[GGA-PBEsol] tetragonal Pd4Sb3SnSr2 (P-4m2, tetragonal), neutral O interstitial defect (O_{i}), 30 atoms per supercell: mean density of states in a window of roughly ±0.4 eV centred on EF = 0.451 states/eV per atom
[r²SCAN] KMnF3, (100) film, about 9 Å thick, with H for the outermost F: net magnetization = 1.0 μ_B/atom